First-principles data

interface-adjacent O vacancy for o-Hf₀.₅Zr₀.₅O₂(100) on a-SiO₂, 0.4 Å into orthorhombic Hf₀.₅Zr₀.₅O₂ from interface 2, site bonded to 1 Hf + 1 Zr
functional: DFT-HSE06
remark: one site in one model; shallow levels aren't counted
favoured charge state with the Fermi level at the valence band edge of orthorhombic Hf₀.₅Zr₀.₅O₂: 2 e
most stable charge state for E_F at the conduction band minimum of orthorhombic Hf₀.₅Zr₀.₅O₂: 0.00 e